Computed values

At the SevenNet-l3i5 (machine-learned potential) level, CoSiTa₄(1 0 1) surface (P4/mcc) (7.7 Å film) shows a surface formation energy of 2.16 J/m².
According to HSE, Au₂Pd₃Pt(1 1 0) surface (P4/mmm) (11.9 Å film) (remark: doubtful: it includes the strain energy of another functional's geometry) has a surface formation energy of 1.41 J/m².
At the r²SCAN level, AgMnSnTe₃(0 1 0) surface (P2₁/m) (8.1 Å film) (remark: doubtful: it includes the strain energy of another functional's geometry) shows a surface formation energy of 0.23 J/m².
According to HSE, CaMgN₃Ta(1 0 0) surface (P2₁/m) (11.5 Å film) has a surface formation energy of 2.12 J/m².
According to HSE, AgPt(101̄1) surface (R3̄m) (4.8 Å film) (remark: doubtful: it includes the strain energy of another functional's geometry) has a surface formation energy of 1.37 J/m².
According to GGA-PBEsol, the (100) surface of HgZnTe2 (Pna21) (7.7 Å film) has a surface formation energy of 0.20 J/m².
At the r2SCAN+rVV10 level, Cu₂NiSc₃(0 1 0) surface (Cmmm) (20.2 Å film) shows a surface formation energy of 1.59 J/m².
According to r2SCAN+rVV10, CrMoN₄Ta₂(112̄0) surface (P6̄m2) (5.7 Å film) has a surface formation energy of 2.32 J/m².
At the DFT-LDA level, the (11-20) surface of Ru2CoCu (P-6m2) (6.5 Å film) (remark: doubtful: it includes the strain energy of another functional's geometry) shows a surface formation energy of 3.33 J/m².
According to GGA-PBEsol, InLaMgSr(1 1 0) surface (F4̄3m) (8.4 Å film) has a surface formation energy of 0.71 J/m².
At the GGA-PBEsol level, NiPdTe(0 1 0) surface (Pnma) (3.7 Å film) shows a surface formation energy of 0.83 J/m².
According to HSE, the (11-20) surface of V2IrC (P63/mmc) (7.1 Å film) (remark: doubtful: it includes the strain energy of another functional's geometry) has a surface formation energy of 3.37 J/m².
At the MACE-MPA-0 (machine-learned potential) level, the (100) surface of ScGeO (P4/nmm) (9.2 Å film) shows a surface formation energy of 0.87 J/m².
At the r²SCAN level, Fe₄Mo(0 0 1) surface (I4/mmm) (14.5 Å film) shows a surface formation energy of 2.50 J/m².
According to HSE12s+SOC, InLi₂Mg(1 1 0) surface (Fm3̄m) (11.7 Å film) (remark: doubtful: it includes the strain energy of another functional's geometry) has a surface formation energy of 0.69 J/m².
At the optPBE-vdW level, CV₃(1 1 0) surface (Cmcm) (8.4 Å film) (remark: doubtful: it includes the strain energy of another functional's geometry) shows a surface formation energy of 3.30 J/m².
According to r2SCAN+SOC, IrLa₄Ru(1 0 0) surface (Cmmm) (9.4 Å film) (remark: doubtful: it includes the strain energy of another functional's geometry) has a surface formation energy of 0.71 J/m².
At the r2SCAN+SOC level, AsLa₂Te(1 1 0) surface (P4/mmm) (9.4 Å film) shows a surface formation energy of 0.49 J/m².
At the GGA-PBEsol level, the (110) surface of B2NP (Pmc21) (5.0 Å film) shows a surface formation energy of 0.14 J/m².
At the HSE level, F₄Ir(1 0 0) surface (Fdd2) (14.0 Å film) (remark: doubtful: it includes the strain energy of another functional's geometry) shows a surface formation energy of 0.66 J/m².
According to HSE12s, Au₂PdSn₄(0 1 0) surface (C2/m) (6.3 Å film) (remark: doubtful: it includes the strain energy of another functional's geometry) has a surface formation energy of 0.75 J/m².
According to r2SCAN+D3(BJ), AgAl₂CuSe₄(1 0 0) surface (I4̄2m) (8.4 Å film) (remark: doubtful: it includes the strain energy of another functional's geometry) has a surface formation energy of 1.15 J/m².
At the PET-MAD-S 1.6+D3(BJ) (machine-learned potential) level, the (110) surface of TaIrZn2 (F-43m) (6.5 Å film) shows a surface formation energy of 2.16 J/m².
According to HSE, the (100) surface of Sc2SbSe (Pnma) (10.2 Å film) (remark: doubtful: it includes the strain energy of another functional's geometry) has a surface formation energy of 1.21 J/m².